IrNb₂Ti₂ (I4/mmm) was studied in DFT-r2SCAN, where its ratio of absorption cross-section to particle volume for a small sphere suspended in water at wavelengths of 400 to 700 nm equals 12 μm²/μm³ and its ratio of absorption cross-section to particle volume for a small sphere suspended in water at wavelengths of 700 to 1350 nm equals 2.8 μm²/μm³.